Calculated properties

- a-Sb32Se68: r2SCAN+rVV10 mean Born charge of Sb 3.01 e, mean Born charge of Se -1.42 e